V₃TiO₈ in #21
functional: AM05
remark: doubtful: it includes the strain energy of another functional's geometry
formation energy: -2.63 eV/atom

Zn₃Cu₂Rh₂ in #166
functional: DFT (PBEsol)
formation energy: -0.21 eV/atom

Hf₂YN₃ in #164
functional: DFT (r2SCAN)
formation energy: -1.95 eV/atom

GaAl₅IrCa in #99
functional: SevenNet-0 (machine-learned potential)
formation energy: -0.50 eV/atom

CuYSi in #194
functional: DFT (PBEsol)
formation energy: -0.73 eV/atom

BiAuPtBaSb in #11
functional: DFT (r2SCAN)
formation energy: -0.75 eV/atom

Ga₂IrO₆ in #58
functional: DFT (PBEsol)
formation energy: -1.29 eV/atom

Hf3TiS8 in R-3m
functional: DFT (r2SCAN)
formation energy: -1.74 eV/atom

NiPd₂F₈ in #12
functional: WC
remark: not the ground state; doubtful: it includes the strain energy of another functional's geometry
formation energy: -1.38 eV/atom

Sr2IrN2 in I4/mmm
functional: PET-MAD-S 1.6 (machine-learned potential)
formation energy: -0.74 eV/atom

Nb12Ga6BC5 in P-31m
functional: BEEF-vdW
formation energy: -0.56 eV/atom

LaMn2GeSi in I4mm
functional: SevenNet-0 (machine-learned potential)
formation energy: -0.53 eV/atom